reaction chd* → cyclo[CH2CHCHCHCHCH]* + H* on Rh(111) precovered with 1.9 (EtCp) per nm², 1.57 nm² cell, chd: 1,3-cyclohexadiene; RPBE//rev-vdW-DF2 (remark: any barrier to entering the layer is left out); saddle-point energy with respect to the gaseous reactant 0.23 eV
reaction Ru(Me-amd)2(CO)2* → Ru(Me-amd)2(CO)* + CO* on Ru/Si-terminated CsCl-type RuSi(110), Me-amd: N,N'-dimethylacetamidinate; RPBE//rev-vdW-DF2 (remark: the barrier may be too low, as DFT didn't follow the whole path); saddle-point energy with respect to the gaseous reactant 1.28 eV